Computed values

- vacuum-separated Hf0.5Zr0.5O2 (112) slab containing 8 cation planes and constructed from the tetragonal structure (space group P42/nmc), Miller indices referred to a 3.6 × 3.6 × 5.2 Å cell, alternating Hf and Zr planes, 3 H2O adsorbed per 37 Å² cell on each surface: PBEsol on r2SCAN+rVV10 geometries (remark: not checked against measurements; it may have no barrier to the lower form; some molecules are loosely bound and turn easily; sensitive to the arrangement of H; only metastable) magnitude of the difference between its faces' vacuum levels 0.01 eV
- 4H-silicon carbide, B at the Si position, 4H polytype, charge 0, spin 1/2, on the hexagonal site of Si, about Cs symmetry, nucleus: B with 3 C at 1.65 to 1.66 Å, part of the defect, 2.41 Å from the atom with the most spin: DD-PBE0 on HSE06 geometries isotropic ¹¹B hyperfine coupling a -1.33 MHz, axial ¹¹B hyperfine coupling b (A∥ = a + 2b) 1.92 MHz, quadrupole coupling eQVzz/h of ¹¹B 3.68 MHz, net spin on the atom (in its Voronoi cell) 0.025 electrons
- a-InGaZnO (In:Ga:Zn = 1:4:1), O atom (bonded to 1 In, 1 Ga and 2 Zn; 3.78 Å from the defect) at interstitial H (charge -1; as a hydroxyl; nearest metals Ga at 2.4 Å, Zn at 2.6 Å, In at 2.8 Å, In at 2.9 Å and Ga at 3.2 Å): r²SCAN (remark: such values missed their lab check; a learned potential made the glass; metals trap two of the electrons, and in HSE06 such forms are almost never as stable as charge +1) quadrupole coupling C_Q of ¹⁷O -1.44 MHz, field-gradient asymmetry η 0.64
- titanium trialuminide [I4/mmm], Li at the Ti position, chemical potentials bounded by the elemental phases or spontaneous vacancy formation, competing compounds not considered: r²SCAN (remark: not checked against measurements) solution energy (Ti-rich, Li from bulk Li) 1.70 eV, solution energy (Al-rich, Li from bulk Li) -0.03 eV